Zn₄SO₃ in P4̄3m / DFT (LDA) (remark: doubtful: it includes the strain energy of another functional's geometry) / ΔE_mix vs. F4̄3m ZnO and F4̄3m ZnS 80.12 meV atom⁻¹
alpha-tin(II) sulfide, 2D sheet, 2 layers / rVV10 / cleavage energy E_cl 0.57 J m⁻²